Calculated properties

compound, space group, case, functional, remark, result
monoclinic HfO₂, -, "S(O)–Hᵢ center, O site with 3 Hf ligands, mean bond length 2.08 Å, net spin moment 1 μB when the charge is +2 and 0 μB when it is +1", r²SCAN, "it has rearranged away from the named sites; one charge is never the lowest (negative U); from an extrapolated curve; such barriers missed their lab check, and real ones can be far lower", classical capture barrier from the configuration-coordinate curves (electron capture at charge +2) 1.10 eV
β-Ga₂O₃, -, "Zr(Ga)–V(Ga) center, 4-fold O-coordinated Ga site (mean distance 1.84 Å) and 4-fold O-coordinated Ga site (mean distance 1.84 Å), total magnetic moment 1 μB for q = -1 and 0 μB for q = -2, metastable configuration for q = -1", HISS, "it has rearranged away from the named sites; one charge is never the lowest (negative U); the host also self-traps holes; from an extrapolated curve; such barriers missed their lab check, and real ones can be far lower", classical capture barrier from the configuration-coordinate curves (hole capture at charge -2) 0.10 eV
InGaZnO₄, P2/m, "Al(Ga)–Fᵢ center, cation-ordered cell, M = 3 μB at charge +2, M = 2 μB at charge +1", HISS, "the same atoms are lower as another defect; such barriers missed their lab check, and real ones can be far lower", classical capture barrier from the configuration-coordinate curves (hole capture at charge +1) 0.13 eV
HfZrO₄, Pc, "Au(Hf), μ_tot(q = -2) = 1 μB, μ_tot(q = -3) = 0 μB", HISS, "it has rearranged away from the named sites; one vibration describes it poorly; such barriers missed their lab check, and real ones can be far lower", classical capture barrier from the configuration-coordinate curves (electron capture at charge -2) 0.48 eV; Marcus capture barrier (electron capture at charge -2) 0.08 eV
zinc-blende SiC, -, "Au(Si), μ_tot(q = +1) = 2 μB, μ_tot(q = 0) = 3 μB", HSE, "from an extrapolated curve; such barriers missed their lab check, and real ones can be far lower", classical capture barrier from the configuration-coordinate curves (hole capture at charge 0) 0.15 eV
m-ZrO₂, -, "Se(O), O site with 3 Zr ligands, mean bond length 2.09 Å, net spin moment 0 μB when the charge is +8 and 1 μB when it is +7", r²SCAN, "it has rearranged away from the named sites; one charge is never the lowest (negative U); an unsure charge correction; such barriers missed their lab check, and real ones can be far lower", classical capture barrier from the configuration-coordinate curves (electron capture at charge +8) 1.68 eV
bixbyite In₂O₃, Ia3̄, "Ru(In), In site with 6 O ligands, mean bond length 2.18 Å, net spin moment 3 μB when the charge is +2 and 2 μB when it is +1", HISS, "from an extrapolated curve; such barriers missed their lab check, and real ones can be far lower", classical capture barrier from the configuration-coordinate curves (electron capture at charge +2) 0.48 eV
β-Si₃N₄, P6₃/m, "Al(Si)–C(Si) center, μ_tot(q = -2) = 1 μB, μ_tot(q = -3) = 0 μB", HSE, "the pair isn't bound at some charges; such barriers missed their lab check, and real ones can be far lower", classical capture barrier from the configuration-coordinate curves (electron capture at charge -2) 0.11 eV; Marcus capture barrier (electron capture at charge -2) 0.07 eV; Marcus capture barrier (hole capture at charge -3) 1.10 eV
Si, -, "Fᵢ–Oᵢ center, μ_tot(q = +1) = 0 μB, μ_tot(q = 0) = 1 μB", DD-r2SCAN, "one charge is never the lowest (negative U); from an extrapolated curve; such barriers missed their lab check, and real ones can be far lower", classical capture barrier from the configuration-coordinate curves (electron capture at charge +1) 0.03 eV; Marcus capture barrier (electron capture at charge +1) 0.04 eV; Marcus capture barrier (hole capture at charge 0) 0.19 eV
α-Al₂O₃, -, "Re(Al), μ_tot(q = +1) = 3 μB, μ_tot(q = 0) = 2 μB", DD-r2SCAN, "from an extrapolated curve; such barriers missed their lab check, and real ones can be far lower", classical capture barrier from the configuration-coordinate curves (electron capture at charge +1) 2.46 eV